Pt3In5 (P4/nmm, #129) / r2SCAN meta-GGA / shear modulus: 30 GPa / Young's modulus: 83 GPa
Hf4Zr4TlSi8Sb4Te4 (Cmmm) / r2SCAN+rVV10 / density: 7.47 g/cm³ / energy above competing phases: 24 meV/atom / cohesive energy: 5.21 eV/atom / states at Fermi level: 0.21 per eV per atom